Within DFT-HSE06, Rh8V [I4/mmm] (at 9 gigapascals) is found to have an atomic volume of 13.0 Å3/atom. Within DFT-r2SCAN, TaW2Co [Fm-3m] (remark: not the ground state) is found to have a calculated band gap E_g of 0.00 eV. Within rev-vdW-DF2, BiS2 [C2/m] is found to have a hole effective mass (harmonic mean over directions) of 0.318 m_e. Within PET-OMAD-S+D3(BJ) (machine-learned potential), AuO2Y [P63/mmc] ([11-20] axis strained uniaxially by +3%) is found to have an E_strain of 5.965 meV/atom and a tension-positive uniaxial stress of 3.919 GPa.